When Sr$_{2}$Pt$_{4}$Zn$_{3}$Si (space group P-4m2) is calculated with DFT (r2SCAN), the permittivity at 633 nm (ε1) is -7.5 and the permittivity at 633 nm (ε2) is 16.
We ran r2SCAN+rVV10 on La$_{2}$CoZnSb (space group P4/mmm) and found that its volume is 25.0 Å³/atom.